formula & symmetry & system & method & cell volume per atom [Å3/atom] \\
\hline
TaNbCo2Si2 & P-4m2 & biaxially strained by -1.5% in the (001) plane & DFT-PBEsol & 14.2 \\
AgLiCdO2 & P3m1 & - & MACE-MPA-0 (machine-learned potential) & 13.6 \\